{"compound": "a free-standing (100) film of 8 cation layers cut from antipolar orthorhombic (Pbca) ZrO2", "system": "indexed on a 10.1 × 5.3 × 5.1 Å cell, bare", "method": "one-shot HSE06 on r2SCAN+rVV10 orbitals and geometries", "remark": "this method missed its lab check; the k-mesh can miss a band edge", "ionisation energy (from the bulk band edge, mean of both faces) [eV]": 8.50}
{"compound": "free-standing HfO2 slab (parent phase: monoclinic P21/c, orientation: (-101), cation layers: 8)", "system": "with 1 adsorbed H2O per face in a 35 Å² surface unit cell", "method": "r2SCAN+rVV10", "remark": "the same calculation in HSE06 missed its lab check; sensitive to the arrangement of H; the k-mesh can miss a band edge", "ionisation energy (from the bulk band edge, mean of both faces) [eV]": 6.99}
{"compound": "a free-standing (111) film of 3 cation layers cut from polar orthorhombic (Pca21) Hf0.5Zr0.5O2", "system": "polar axis c, Hf and Zr in alternate planes, with 1 × (OH⁻ added on the positive face and H⁺ added on the negative face) per 45 Å² cell", "method": "r2SCAN+rVV10", "remark": "the same calculation in HSE06 missed its lab check; sensitive to the arrangement of H; the k-mesh can miss a band edge", "ionisation energy (from the bulk band edge, polarization's positive face) [eV]": 6.98, "ionisation energy (from the bulk band edge, polarization's negative face) [eV]": 6.56}